Calculated properties

At the DFT (PBE) level, ordered AlP0.5Sb0.5 (space group P3m1) shows an a of 4.131 Å, a cell parameter along the c axis of 6.831 Å, a volumetric mass density of 3.400 g/cc and an average nearest-neighbour interatomic distance of 2.471 Å.

At the DFT (PBE) level, LaBiAl2O6 (space group R32) ((0001)-plane biaxial strain: +0.75%) shows an a of 5.453 Å, a cell parameter along the c axis of 13.10 Å, a volumetric mass density of 7.354 g/cc, an average nearest-neighbour interatomic distance of 2.036 Å, a smallest first-neighbour distance of oxygen of 1.930 Å and a d_max from O to its first coordination shell of 1.943 Å.

According to PBE+U, GdNiIrGe2 (space group P4/nmm) has an a of 4.262 Å and a cell parameter along the c axis of 9.707 Å.

In experiments on unstrained CrN (cubic, Fm-3m), the density is 6.141 g/cm³ (X-ray density). At the DFT (PBEsol) level, CrN (space group I4/mmm) (-0.5% biaxial strain in the (001) plane) shows an a of 2.870 Å, a cell parameter along the c axis of 4.065 Å, a volumetric mass density of 6.548 g/cc, an average nearest-neighbour interatomic distance of 2.029 Å, a smallest first-neighbour distance of chromium of 2.029 Å and a d_max from Cr to its first coordination shell of 2.033 Å.